At the SevenNet-0 (machine-learned potential) level, Y₃RhAl₃Sn₂(101̄0) (P6̄2m) (6.2 Å thin film) shows an E_surf of 0.96 J/m².
At the HSE06 level, the (001) surface of Au5In2 (C2/c) (11.3 Å film) (remark: doubtful: it includes the strain energy of another functional's geometry) shows an E_surf of 0.85 J/m².
At the PET-OMat-S (machine-learned potential) level, MgNi₄P₂(112̄0) (R3̄m) (7.5 Å thin film) shows an E_surf of 1.30 J/m².
According to r2SCAN, ScZrGa₄(010) (Imm2) (13.1 Å thin film) has an E_surf of 1.63 J/m².
At the PBEsol level, RhCo₃(0001) (P6₃/mmc) (6.1 Å thin film) shows an E_surf of 2.45 J/m².
At the HISS level, CeCu₂Si₂(100) (I4/mmm) (8.1 Å thin film) (remark: doubtful: it includes the strain energy of another functional's geometry) shows an E_surf of 1.85 J/m².
According to PET-OMat-S (machine-learned potential), TaVGe(100) (P4/nmm) (8.9 Å thin film) has an E_surf of 2.38 J/m².
According to PBEsol, the (110) surface of VO2 (Cmcm) (9.3 Å film) has an E_surf of 1.15 J/m².
According to PBEsol, the (110) surface of Zr4CoGa (P4/mcc) (9.2 Å film) has an E_surf of 1.88 J/m².
According to HSE12, Mg₄IrPdIn₂(112̄0) (P6̄m2) (11.5 Å thin film) (remark: doubtful: it includes the strain energy of another functional's geometry) has an E_surf of 1.08 J/m².
According to PBEsol, VCr₈(110) (I4/mmm) (12.0 Å thin film) has an E_surf of 3.59 J/m².
According to HSE06, the (100) surface of Al5P2As3 (C2) (13.3 Å film) has an E_surf of 1.63 J/m².
At the MACE-MPA-0 (machine-learned potential) level, CaLa₂Cu₂O₆(101) (I4/mmm) (7.4 Å thin film) shows an E_surf of 0.73 J/m².
According to r²SCAN+rVV10+SOC, La₆Co₂N(110) (C2/m) (14.9 Å thin film) (remark: doubtful: it includes the strain energy of another functional's geometry) has an E_surf of 0.75 J/m².
At the PBEsol level, Y₈FeGa₂(110) (C2/m) (14.3 Å thin film) shows an E_surf of 1.07 J/m².
According to r²SCAN+SOC, ordered Hf₀.₅Zr₀.₃₇₅Ti₀.₁₂₅(110) (Pmn2₁) (10.6 Å thin film) (remark: doubtful: it includes the strain energy of another functional's geometry) has an E_surf of 2.04 J/m².
At the HSE06 level, Nb₄N₅(100) (I4/m) (10.2 Å thin film) (remark: doubtful: it includes the strain energy of another functional's geometry) shows an E_surf of 1.93 J/m².
At the r²SCAN+D3(BJ) level, Cu₂AlTeSe₂(100) (Cmc2₁) (17.7 Å thin film) shows an E_surf of 0.52 J/m².
According to BLYP, MnFe₂Ni₃(110) (Amm2) (3.7 Å thin film) (remark: doubtful: it includes the strain energy of another functional's geometry) has an E_surf of 1.95 J/m².
According to SevenNet-l3i5 (machine-learned potential), RhPd₈(110) (I4/mmm) (5.8 Å thin film) has an E_surf of 1.08 J/m².
At the HSE12s level, Ni₅Cu₄(001) (I4/mmm) (3.5 Å thin film) (remark: doubtful: it includes the strain energy of another functional's geometry) shows an E_surf of 0.90 J/m².
At the PBEsol level, the (10-10) surface of MgLaAu2Zn2 (P-3m1) (7.8 Å film) shows an E_surf of 1.19 J/m².
According to WC, the (110) surface of MnRhSb (F-43m) (6.4 Å film) (remark: doubtful: it includes the strain energy of another functional's geometry) has an E_surf of 1.44 J/m².
According to PET-MAD-S 1.6 (machine-learned potential), In₃Al₂N₄As(112̄0) (R3m) (7.0 Å thin film) has an E_surf of 0.98 J/m².
According to PBEsol, Ag₂SnTe₃(010) (Fdd2) (6.8 Å thin film) has an E_surf of 0.31 J/m².
According to PET-OMAD-S (machine-learned potential), Ti₄VGe₃(101) (I4/mcm) (4.4 Å thin film) has an E_surf of 1.94 J/m².
At the HSE12s level, CaY₃Zr₂N₆(100) (C2/m) (14.2 Å thin film) (remark: doubtful: it includes the strain energy of another functional's geometry) shows an E_surf of 1.33 J/m².
According to HSE12, germanium ditelluride(110) (I4̄2d) (6.2 Å thin film) (remark: doubtful: it includes the strain energy of another functional's geometry) has an E_surf of 0.29 J/m².
At the r²SCAN+D4 level, LaBiO₂Se(010) (P2₁/m) (4.1 Å thin film) shows an E_surf of 0.63 J/m².
At the HSE06 level, the (110) surface of MgAg2TeSe4 (Imma) (8.3 Å film) (remark: doubtful: it includes the strain energy of another functional's geometry) shows an E_surf of 0.22 J/m².
At the r²SCAN+rVV10 level, the (101) surface of Hf5MnRh4 (P4/mmm) (9.4 Å film) (remark: doubtful: it includes the strain energy of another functional's geometry) shows an E_surf of 2.85 J/m².
At the PBEsol level, the (010) surface of TiPtGe2 (Pmc21) (19.3 Å film) shows an E_surf of 1.54 J/m².